Compound, Symmetry, System, Theory, Remark, Result
Mn₂PAs, "Pmc2₁, orthorhombic", "+1.5% biaxial strain in the (001) plane, other dimensions held", PBE, doubtful, energy relative to the unstrained cell 5.593 meV/atom
zinc-blende CdS, "F4̄3m, cubic", +1% uniaxial strain along [111], SevenNet-l3i5 (machine-learned potential), -, "energy relative to the unstrained cell 0.484 meV/atom; uniaxial stress, positive in tension 0.603 GPa"
delafossite CuInO2, R-3m, -1% biaxial strain in the (0001) plane, PBEsol, -, "energy relative to the unstrained cell 1.821 meV/atom; mean in-plane stress, positive in tension -1.901 GPa"
corundum-type In₂O₃, -, "+2% biaxial strain in the (11-20) plane, other dimensions held", PBE+D3(BJ), -, "energy relative to the unstrained cell 10.45 meV/atom; mean in-plane stress, positive in tension 6.043 GPa"
NaMgAs, "P4/nmm, tetragonal", -1% uniaxial strain along [100], PBEsol, -, "energy relative to the unstrained cell 0.638 meV/atom; uniaxial stress, positive in tension -0.759 GPa"
SnSiGe₂, "P4̄m2, tetragonal", -2% uniaxial strain along [100], rSCAN, -, "energy relative to the unstrained cell 3.905 meV/atom; uniaxial stress, positive in tension -2.553 GPa"
BaSrTi2O6, R3m, -1% biaxial strain in the (0001) plane, PBEsol, -, "energy relative to the unstrained cell 2.962 meV/atom; mean in-plane stress, positive in tension -3.686 GPa"
WMoS₄, -, "freestanding sheet, +1.5% biaxial strain in its plane", PET-MAD-S 1.6 (machine-learned potential), -, "energy relative to the unstrained cell 7.668 meV/atom; mean in-plane stress, positive in tension 2.687 N/m"